Calculated properties

With HSE06 on r2SCAN geometries, we obtain for P on C's site at the Si core of the 30° Shockley partial in SiC (space group F-43m) (Burgers vector 1/6⟨112⟩, line along ⟨110⟩, glide plane (111), core structure: glide set, with its core atoms paired along the line, one defect per 12.3 Å of line) (remark: the same calculation in r2SCAN missed its lab check in Si) a segregation energy to the dislocation for charge state +1, sign chosen so that positive means attraction of 0.97 eV.
Calculations on interstitial Ru in the core of the full 60° dislocation of Si (elemental silicon) (space group Fd$\bar{3}$m, cubic) (Burgers vector 1/2⟨110⟩, line along ⟨110⟩, glide plane (111), core structure: glide set, with a 5/7 ring and its core atoms paired along the line, one defect per 15.4 Å of line) with r²SCAN (remark: this method missed its lab check) yield an E$_{b}$ to the dislocation (E$_{b}$ > 0 attractive), E$_{F}$ − E$_{VBM}$ = 0.21 eV of 0.94 eV and an E$_{b}$ to the dislocation (E$_{b}$ > 0 attractive), E$_{F}$ − E$_{VBM}$ = 0.34 eV of 0.94 eV.